First-principles data

PBEsol gives ZnCu$_{2}$Sr$_{2}$O$_{2}$S$_{2}$ (100) (I4/mmm) (6.0 Å film) an ionization potential of 3.8 eV. r²SCAN predicts that a (110) slab of vanadium chromium gallium selenide (V$_{2}$Cr$_{2}$GaSe$_{8}$) (Imm2) (5.0 Å film) has an ionization potential of 5.4 eV. LDA gives a (100) slab of rubidium chloride (RbCl$_{2}$) (I4/mmm) (9.0 Å film) an ionization potential of 6.1 eV. MVS gives a (010) slab of lanthanum oxide (LaO$_{2}$) (C2/m) (6.1 Å film) an ionization potential of 3.5 eV.